r2SCAN+rVV10 gives the reaction Cl* + H* → HCl(g) (recombinative desorption) at the two atoms of one dimer (Si-Cl and Si-H) on otherwise H-covered Si(001)-2×1 under +1.5% in-plane strain (slab model with a 2.44 nm² lateral cell) (remark: a bare dimer is flat rather than buckled in some state; on this stretched face a flat dimer may be lower) a zero-point energy correction to the reaction energy to the separated products of -0.08 eV.

r2SCAN+rVV10 gives the etch step (*Ge)2(*SiF)GeF + H(g) → (*Ge)2GeHF + *SiF• (H• breaking the Ge-Si dimer bond, from the Ge side) on Si0.5Ge0.5(100)-(2×1) with its dimer atoms each bearing one F (periodic surface cell, 1.22 nm² in area) (remark: one random arrangement of the alloy) a ZPE(product) − ZPE(separated reactants) of 0.18 eV.